Calculated properties

## Ga2AlN2Sb (space group Cm)
HSE12s results
density of states within about 0.2 eV of the Fermi level: 0.165 states/eV per atom

## HfZn2 (space group P-3m1)
r2SCAN results
density of states within about 0.2 eV of the Fermi level: 0.354 states/eV per atom
Drude plasma energy (mean over directions): 3.502 eV
Drude plasma energy (in the basal plane): 3.704 eV
Drude plasma energy (along c): 3.059 eV
resistivity times mean free path, ρλ (mean over directions): 21.11 10⁻¹⁶ Ω m²
resistivity times mean free path, ρλ (in the basal plane): 19.12 10⁻¹⁶ Ω m²

## Pt2 Zr1 (space group I4/mmm)
r2SCAN results
density of states within about 0.2 eV of the Fermi level: 0.503 states/eV per atom
mean Fermi velocity: 4.004 10⁵ m/s
Drude plasma energy (mean over directions): 4.330 eV
Drude plasma energy (in the basal plane): 4.531 eV
Drude plasma energy (along c): 3.897 eV
resistivity times mean free path, ρλ (mean over directions): 14.92 10⁻¹⁶ Ω m²

## Al2 Ta2 Ti1 (space group P4/mbm)
SCAN results
density of states within about 0.2 eV of the Fermi level: 0.642 states/eV per atom

## As3 In5 N2 (space group R3m), under 3 GPa pressure
HSE06 results
density of states within about 0.2 eV of the Fermi level: 0.068 states/eV per atom

## Cu1 In1 Sn1 (space group Ima2)
r2SCAN results
density of states within about 0.2 eV of the Fermi level: 0.359 states/eV per atom

## Mo6 V1 (space group R-3m)
PBEsol results
density of states within about 0.2 eV of the Fermi level: 0.524 states/eV per atom
shear modulus (Hill average): 123.7 GPa
Young's modulus (Hill average): 322.2 GPa
elastic constant C11: 428.2 GPa
elastic constant C12: 179.8 GPa
elastic constant C13: 203.9 GPa

## Mg2 N2 Zr1 (space group P-3m1)
LDA results
density of states within about 0.2 eV of the Fermi level: 0.248 states/eV per atom